First-principles data

a-InGaZnO4, Ga atom (bonded to 4 O; to 5 O without the defect; 3.66 Å from the defect) at an O vacancy holding one H (charge +1; as H on metal; the missing O was bonded to 2 Ga and 1 Zn; nearest metals Ga at 1.8 Å, Zn at 2.0 Å, Ga at 2.8 Å, Zn at 3.2 Å and In at 3.3 Å) by LAK on r2SCAN geometries (remark: such values missed their lab check; a learned potential made the glass) → ⁷¹Ga quadrupole coupling C_Q (eQV_zz/h) 22.6 MHz